rhombohedral W2Be3Si(11-20) surface (No. 166) / r²SCAN / surface energy γ: 2.64 J/m2
rhombohedral SnGe6(3-1-21) surface (No. 148) / r2SCAN+rVV10 / surface energy γ: 1.14 J/m2
ScSbO3 (R-3), (0001) surface / r²SCAN / surface energy γ: 0.02 J/m2
orthorhombic La3Ni2Cu9(001) surface (No. 71), no spin / r²SCAN / surface energy γ: 1.10 J/m2
trigonal Ga2GeTe2(01-14) surface (No. 156) / r2SCAN+rVV10 (remark: may be polar) / surface energy γ: 0.66 J/m2
tetragonal SrCu2Si2(102) surface (No. 139) / r²SCAN / surface energy γ: 1.07 J/m2
rhombohedral Ba4Zn4Ge19(01-15) surface (No. 161) / r²SCAN (remark: may be polar) / surface energy γ: 0.79 J/m2
In2(CN2)3 (P321), (11-20) surface / r2SCAN+rVV10 / surface energy γ: 0.73 J/m2